According to AM05, CaSO4 in I4_1/a has a harmonic mean of the directional hole effective masses of 4.489 mₑ.
According to DFT (PBEsol), CaPb4Se5 in I4/m has a harmonic mean of the directional hole effective masses of 0.264 mₑ and a median energy of optical transitions of 2.755 eV.